Calculated properties

Pb2Hg2STe3 in C2/m by r2SCAN meta-GGA → formation energy -0.24 eV atom⁻¹
Sn₃CdPb₂S₆ in C2/m by WC → formation energy -0.58 eV atom⁻¹
Li₂Se₂AsPS₂ in Pm by WC (remark: doubtful: it includes the strain energy of another functional's geometry) → formation energy -0.69 eV atom⁻¹
Al₄NP₂As in P3m1 by mBEEF (remark: doubtful: it includes the strain energy of another functional's geometry) → formation energy -0.67 eV atom⁻¹
Hg₄As₃P₅ in P1 by optB88-vdW (remark: doubtful: it includes the strain energy of another functional's geometry) → formation energy 0.14 eV atom⁻¹
GaCdCsP₂ in C2/m by PET-MAD-S 1.6 (machine-learned potential) → formation energy -0.41 eV atom⁻¹
Au₂MgSiSe₄ in I4̄2m by PET-OMat-S (machine-learned potential) → formation energy -0.38 eV atom⁻¹
Zn₂Ni₄Ti₃Hf₃ in I4mm, I4mm order with 78% unlike pairs by DFT (PBEsol) → formation energy -0.31 eV atom⁻¹
cinnabar (HgS) in P3221 by vdW-DF-cx → formation energy -0.41 eV atom⁻¹; vs measured: formation enthalpy = -58 kJ/mol (α)
Zn₃CdMgSe₅ in Imm2 by r2SCAN meta-GGA → formation energy -0.94 eV atom⁻¹
In₃Zn₅La₂ in P4̄m2 by r2SCAN meta-GGA → formation energy -0.42 eV atom⁻¹
AuCaP in P6̄m2 by r2SCAN meta-GGA → formation energy -1.01 eV atom⁻¹